At the DFT (PBEsol) level, Zn and Zr co-doped wurtzite GaN (8.33% and 8.33% of cation sites, respectively) (σ = 0, monodomain, single SQS configuration, Ga40Zn4Zr4N48) (remark: not checked against measurements) shows an elastic stiffness constant C11 of 309 GPa, an elastic stiffness constant C12 of 131 GPa, an elastic stiffness constant C13 of 103 GPa, an elastic stiffness constant C33 of 316 GPa and an elastic stiffness constant C44 of 79 GPa.